Cu4CdZnSn2S8 (P-42m), Al replacing Sn, site 1c at 0 0 0.5 by HSE06 -> transition level above valence band (0/-1) 0.06 eV, transition level below conduction band (0/-1) 1.07 eV
(1 0 0)-oriented C12H6Br2Cu2FeN8 surface (C2/c), terminated by Cu over C, from the bulk band edges by HSE06 -> ionization potential 5.8 eV